Within r²SCAN+rVV10, CdIn2S6Zr (space group I4_1md, #109) is found to have a magnetic moment per atom of 0.0 Bohr magnetons per atom.
The (110) surface of LuPd3 (space group Pm-3m) was studied in r²SCAN+rVV10, where its surface energy equals 2.1 J/m².
AsSe3Y3 (space group I4_132, #214) was studied in r2SCAN meta-GGA, where its formation enthalpy equals -2.1 eV per atom.
A neutral Mg vacancy in MgHfSi2Te6 (space group R3) (Mg-rich) was studied in r2SCAN meta-GGA, where its formation energy equals 3.6 eV.
Within r²SCAN+rVV10, BiO7SbSe (space group P-3, #147) is found to have a shear modulus μ of 24 GPa and an elastic modulus (E) of 64 GPa.
VRe3N2 (space group P-6m2) was studied in r2SCAN meta-GGA, where its density equals 16.05 g/cm³, its E_hull (compound itself excluded from the hull) equals -11 meV per atom, its cohesion energy equals 6.68 eV per atom and its DOS at EF equals 0.42 per eV per atom.
Within r2SCAN meta-GGA, the CuIn6Rh5 (001) surface (space group Pmmn, #59) is found to have a molecular H2 adsorption energy (DFT, r2SCAN) of -0.29 eV.
Within HSEsol, F3KOTe (space group Pm, #6) is found to have a calculated band gap of 5.2 eV.
C4SbTlZr5 (space group P-6m2, #187) was studied in r2SCAN meta-GGA, where its elongation ratio of the Wulff shape equals 1, its proportion of the equilibrium particle surface occupied by the dominant facet type equals 86 % and its weighted surface energy of the Wulff shape equals 0.51 J/m².
Within r2SCAN meta-GGA, Ta2WC2 (space group Pnma) is found to have a mean atomic volume of 12 Å³/atom.
C6Th2Y (space group C2/c, #15) was studied in DFT (PBEsol), where its mean atomic volume equals 15 Å³/atom.
Ba2O6RbRe (space group P2_1/c, #14) was studied in r2SCAN meta-GGA, where its mean atomic volume equals 17 Å³/atom.
Within r2SCAN meta-GGA, the (001) surface of BaMgH3Br (space group Pnma) is found to have a surface energy of 0.3 J/m².
Within r²SCAN+rVV10, orthorhombic platinum silicide (space group Pnma, #62) is found to have a shear modulus μ of 79 GPa and an elastic modulus (E) of 210 GPa.
Ba2Ca13Ti15Tc2O48 (space group P1) was studied in r2SCAN meta-GGA (remark: the magnetic order is undecided), where its largest site-resolved magnetic moment equals 3.35 μ_B, its magnetization equals 0.03 T and its ferromagnetic stabilization energy relative to the lowest competing magnetic order equals -4 meV per magnetic atom.
AlAu2ThTl (space group P4/nmm, #129) was studied in r2SCAN meta-GGA, where its shear modulus μ equals 33 GPa and its elastic modulus (E) equals 88 GPa.
CsO8Pd2Rh2 (space group P4_2/m, #84) was studied in r2SCAN meta-GGA, where its formation enthalpy equals -0.9 eV per atom.
AlGa4La2LuO12 (space group I4_1/acd, #142) was studied in HSE06 hybrid DFT, where its calculated band gap equals 5.3 eV.
the Al2Ni3Si3 (013) surface (space group Pmmn, #59) (spin polarization neglected) was studied in r2SCAN meta-GGA, where its work function Φ equals 4.7 eV.
Ba2FInO5Zr (space group P4mm, #99) was studied in HSE06 hybrid DFT, where its magnetic moment per atom equals 0.0 Bohr magnetons per atom.
Within a learned potential, on a structure that the potential relaxed and DFT didn't, GeIrPr (space group P4/nmm, #129) is found to have a volume after relaxation with a machine-learning interatomic potential instead of DFT of 20.49 Å³/atom, a MLIP formation energy (MLIP-relaxed structure, no DFT relaxation) of -0.828 eV per atom and a machine-learned force field energy above the hull of competing phases (MLFF-optimised geometry, not optimised by DFT) of 30 meV per atom.
Within r2SCAN meta-GGA, BiPt6Sn (space group Cmcm, #63) is found to have a magnetic moment per atom of 0.0 Bohr magnetons per atom.
Within HSE06 hybrid DFT, BBeLiO4Sr (space group P31c, #159) is found to have a calculated band gap of 5.5 eV.
OsSi2 (osmium disilicide) (space group Cmce, #64) was studied in r2SCAN meta-GGA, where its mean atomic volume equals 14 Å³/atom.
Within r²SCAN+rVV10, CaGeOSe2 (space group P2_12_12_1, #19) is found to have a formation enthalpy of -1.6 eV per atom.
Cs2Cu2I6Mg (space group P2_1/m, #11) was studied in r²SCAN+rVV10, where its shear modulus μ equals 5 GPa and its elastic modulus (E) equals 14 GPa.
Within r2SCAN meta-GGA, C5N4Np4Zr5 (space group I4/mmm, #139) is found to have a shear modulus μ of 124 GPa and an elastic modulus (E) of 308 GPa.
the Hf12Mo4N24Sc7Ti (001) surface (space group C2, #5) was studied in r2SCAN meta-GGA, where its surface energy equals 2.7 J/m².
Co2O6SbTa (space group P-3, #147) was studied in r²SCAN+U+rVV10, where its exfoliation energy per unit area equals 18.1 meV/Å^2.
CaCd2S4Zn (space group Pc, #7) was studied in r2SCAN meta-GGA, where its mean atomic volume equals 25 Å³/atom.
the CoGaPt2 (213) surface (space group I4/mmm, #139) was studied in r2SCAN meta-GGA, where its surface energy equals 1.8 J/m².
SrBiSbO6 (space group P312) was studied in HSE06 hybrid DFT, where its calculated band gap equals 3.3 eV.